Simulation summary

Task: estimate the DFT (r2SCAN) result for palladium(II) oxide (Fm-3m).
Answer: net spin moment 0.00 μB/atom

Q: What does DFT-PBEsol give for Sb5 Sn3 Ti1 (Pm)?
A: The net spin moment is 0.00 μB/atom.